Calculated properties

When a Cu1 Ga2 Ti3(151) slab [Cmmm] is calculated with DFT (r2SCAN), the work function is 4.1 eV.
We ran DFT (r2SCAN) on an Ag3 Sb1(012) slab [Pmmn] and found that its work function is 4.2 eV.
When an ordered TiIn₀.₈Ga₀.₂(110) slab [P4/mmm] is calculated with DFT (r2SCAN), the work function is 4.0 eV.
We ran DFT (r2SCAN) on the (011) surface of Sc6Ni2Pd [Immm] (no spin) and found that its work function is 3.6 eV.
When a La3 N1 Si1(100) slab [Pnma] is calculated with DFT (r2SCAN), the work function is 2.4 eV.
We ran r2SCAN+rVV10 on an I1 Pd1 Se1(001) slab [P4₂/mmc] and found that its work function is 5.8 eV.
We ran DFT (r2SCAN) on the (001) surface of YScSi [I4/mmm] and found that its work function is 2.6 eV.
We ran DFT (r2SCAN) on a Fe1 Mo6 Ta5(100) slab [Immm] and found that its work function is 4.6 eV.
We ran r2SCAN+rVV10 on a Ca2 Sb1(112) slab [I4/mmm] and found that its work function is 3.1 eV.
When an In7 Nd1 Pt2(114) slab [I4/mmm] is calculated with r2SCAN+rVV10, the work function is 4.1 eV.
When a Fe2 Pt1(100) slab [Fd3̄m] is calculated with DFT (r2SCAN), the work function is 4.2 eV.
We ran r2SCAN+rVV10 on a Ca1 Pt1 Sb1(210) slab [Pnma] and found that its work function is 4.0 eV.
When an Al2 Cu1 Mn1(112) slab [I4/mmm] is calculated with DFT (r2SCAN), the work function is 4.4 eV.
We ran DFT (r2SCAN) on a zirconium monogermanide(210) slab [Pnma] and found that its work function is 4.1 eV.
We ran DFT (r2SCAN) on a Co1 Ga1 Sn1(101) slab [Pnma] and found that its work function is 4.3 eV.
When a B4 Mn2 W1(112) slab [Immm] is calculated with DFT (r2SCAN), the work function is 4.8 eV.
We ran DFT (r2SCAN) on the (110) surface of Ca2Cu2Si [C2/c] and found that its work function is 2.2 eV.
When a B6 Ta2 V3(081) slab [Cmmm] is calculated with DFT (r2SCAN), the work function is 4.7 eV.
We ran DFT (r2SCAN) on an ordered Hf₀.₇₅Ti₀.₂₅N(011̄8) slab [R3̄m] and found that its work function is 2.2 eV.
We ran DFT (r2SCAN) on the (210) surface of Heusler Co2MnSb [Fm-3m] and found that its work function is 4.1 eV.
We ran DFT (r2SCAN) on the (10-12) surface of TiAuAl [P63/mmc] and found that its work function is 4.2 eV.
We ran DFT (r2SCAN) on a Co1 V8(31̄2̄1) slab [R3̄] and found that its work function is 3.8 eV.
When an orthorhombic nickel germanide(001) slab [Pnma] (no spin) is calculated with DFT (r2SCAN), the work function is 4.5 eV.
We ran DFT (r2SCAN) on a Ca1 Ni3(011̄2) slab [R3̄m] and found that its work function is 3.5 eV.
We ran r2SCAN+rVV10 on a Cu1 Sb1 Se1(201) slab [Pnma] and found that its work function is 4.6 eV.
When a Cu1 Ga2 Sc3(011̄4) slab [P3̄m1] is calculated with DFT (r2SCAN), the work function is 3.9 eV.
When the (110) surface of ThMg2 [Fd-3m] is calculated with DFT (r2SCAN), the work function is 3.6 eV.
When the (100) surface of Ni2RhP [I-4] is calculated with DFT (r2SCAN), the work function is 4.8 eV.
When the (101) surface of Mn3Al2B2 [Cmmm] is calculated with DFT (r2SCAN), the work function is 4.7 eV.
When an As1 Cu1 Te1(101) slab [Pbcn] is calculated with DFT (r2SCAN), the work function is 4.9 eV.
When a Co1 Sc2(312) slab [I4/mcm] is calculated with DFT (r2SCAN), the work function is 3.0 eV.
When the (10-17) surface of Ge3Te4 [R-3m] is calculated with r2SCAN+rVV10, the work function is 5.0 eV.